Computed values

Task: estimate the r²SCAN+rVV10 result for C16H12Br2CuN2O2 (P-1).
Answer: formation enthalpy -0.08 eV atom⁻¹

Q: What does r²SCAN+rVV10 give for manganese vanadium telluride (Mn2V3Te8) (#12)?
A: The formation enthalpy is -0.45 eV atom⁻¹.

Q: What does r²SCAN+U give for SrFeCmHfO6 (#216)?
A: The formation enthalpy is -3.05 eV atom⁻¹.

Q: What does r²SCAN give for the Pt-Ag-Au compound PtAg6Au5 (#12)?
A: The formation enthalpy is -0.06 eV atom⁻¹.

Task: estimate the r²SCAN result for the Na-Ga compound NaGa4 (#139).
Answer: formation enthalpy -0.18 eV atom⁻¹

Task: estimate the r²SCAN result for the Pd-Cu-Au compound Pd4Cu3Au (#51).
Answer: formation enthalpy -0.09 eV atom⁻¹

Task: estimate the r²SCAN result for sodium plutonium vanadium selenide (Na3Pu2VSe6) (#12).
Answer: formation enthalpy -1.56 eV atom⁻¹

Q: What does r²SCAN give for sodium mercury rhodium fluoride (NaHgRhF6) (#163)?
A: The formation enthalpy is -2.02 eV atom⁻¹.

Task: estimate the r²SCAN result for skutterudite PrRu4As12.
Answer: formation enthalpy -0.53 eV atom⁻¹

Task: estimate the r²SCAN+rVV10 result for Na3PoS2 (#72).
Answer: formation enthalpy -0.97 eV atom⁻¹

Q: What does r²SCAN give for the Ta-Nb-V compound Ta4Nb3V (#123)?
A: The formation enthalpy is 0.01 eV atom⁻¹.

Task: estimate the r²SCAN+rVV10 result for sodium mercury fluoride (NaHg2F6) (#12).
Answer: formation enthalpy -1.74 eV atom⁻¹

Task: estimate the r²SCAN result for calcium actinium silicide (CaAc2Si2) (#127).
Answer: formation enthalpy -0.68 eV atom⁻¹

Task: estimate the r²SCAN+U result for cesium uranium fluoride (Cs5U2F12) (#12).
Answer: formation enthalpy -3.47 eV atom⁻¹

Task: estimate the r²SCAN result for Rb3Tl2O4 (C2/c).
Answer: formation enthalpy -1.07 eV atom⁻¹

Task: estimate the r²SCAN result for the Ba-Pd-Au compound BaPdAu2 (#166).
Answer: formation enthalpy -0.58 eV atom⁻¹

Task: estimate the r²SCAN result for Sr3Ag2Zn9 (Immm).
Answer: formation enthalpy -0.22 eV atom⁻¹

Q: What does r²SCAN give for Cr2ZrSe4 (C2/m)?
A: The formation enthalpy is -1.05 eV atom⁻¹.

Q: What does r²SCAN+rVV10 give for strontium silver telluride (SrAgTe2) (#139)?
A: The formation enthalpy is -0.99 eV atom⁻¹.

Q: What does r²SCAN give for Mg3Rh4In (R-3m)?
A: The formation enthalpy is -0.54 eV atom⁻¹.

Task: estimate the r²SCAN result for lanthanum rhodium silver arsenide (La2Rh3AgAs4) (#115).
Answer: formation enthalpy -0.95 eV atom⁻¹

Q: What does r²SCAN+rVV10 give for cesium thallium niobium sulfide (CsTl2NbS4) (#121)?
A: The formation enthalpy is -1.00 eV atom⁻¹.

Task: estimate the r²SCAN+U result for Na3FeTe2O9 (C2/m).
Answer: formation enthalpy -1.50 eV atom⁻¹

Q: What does r²SCAN+rVV10 give for C8H4Br6 (#14)?
A: The formation enthalpy is 0.10 eV atom⁻¹.